Computed values

When the Be_Ga-Be_Ga complex in wurtzite gallium nitride (P63mc) (charge -1, spin 1/2, about Cs symmetry, nucleus: Ga with 4 N at 1.93 to 1.96 Å, 1.94 Å from the atom with the most spin, mean of 2 alike) is calculated with PBEsol on HSE06 geometries (remark: the isotropic part lacks core polarization), the A_iso(⁶⁹Ga) is -92.2 MHz and the b(⁶⁹Ga) (axial hf term, A∥ = a + 2b) is 1.66 MHz.